DFT results

Calculations on the Cu_La defect in hexagonal lanthanum oxide (space group P-3m1, no. 164) (charge +2, spin 1, about C1 symmetry, nucleus: La with 7 O at 2.34 to 2.81 Å, 2.72 Å from the atom with the most spin, mean of 2 alike) with DD-PBE0 on HSE06 geometries (remark: a lower, rearranged state exists) yield a Voronoi atomic spin population ρ of -0.005 electrons.